Q: What does r2SCAN+rVV10 give for o-MoRuP?
A: The ΔHf is -0.58 eV/atom.

Task: estimate the r2SCAN+rVV10 result for CsMg4P3 (R-3m).
Answer: ΔHf -0.78 eV/atom

Task: estimate the r2SCAN meta-GGA result for pyrite-type SiN2.
Answer: ΔHf -0.63 eV/atom

Q: What does r2SCAN meta-GGA give for Hf5O2N5 (No. 12)?
A: The ΔHf is -2.32 eV/atom.

Task: estimate the r2SCAN meta-GGA result for ScRhSi2 (No. 62).
Answer: ΔHf -0.95 eV/atom

Q: What does PBE0 give for Sr7Mg16InO24 (Fmm2)?
A: The ΔHf is -2.63 eV/atom.

Q: What does r2SCANh give for Mg7HgZn16S24 (No. 6)?
A: The ΔHf is -1.18 eV/atom.

Q: What does r2SCAN meta-GGA give for Zr36Be (No. 5) (non-spin-polarized)?
A: The ΔHf is 0.05 eV/atom.

Task: estimate the r2SCAN+rVV10 result for ScWSi (No. 62).
Answer: ΔHf -0.58 eV/atom

Task: estimate the r2SCAN+rVV10 result for Cs2ZrO3 (Cmcm).
Answer: ΔHf -2.73 eV/atom

Task: estimate the r2SCAN meta-GGA result for Bi12MnIn3O28 (No. 1).
Answer: ΔHf -1.30 eV/atom

Task: estimate the HSE06+D3 result for HfMoSb4 (No. 8).
Answer: ΔHf -0.38 eV/atom

Task: estimate the r2SCAN meta-GGA result for Zn15PdO16 (No. 1).
Answer: ΔHf -1.50 eV/atom

Task: estimate the r2SCAN+rVV10 result for Cu27Se20 (R3m).
Answer: ΔHf -0.13 eV/atom

Task: estimate the HSE06 hybrid DFT result for BaGe(AsO4)2 (No. 12).
Answer: ΔHf -1.79 eV/atom

Task: estimate the r2SCAN meta-GGA result for CaCN2 (No. 166).
Answer: ΔHf -1.03 eV/atom
When it is measured, the formation enthalpy is -84 kcal/mol (298 K).